Computed values

With PBE, we obtain for Ti3Ni3SiGe2 in P-62m an atomic volume of 13.7 A^3/atom.

With r2SCAN+rVV10, we obtain for ordered MgHf0.5Ti0.5O3 in Fm-3m an average electron effective mass of 0.32 m₀.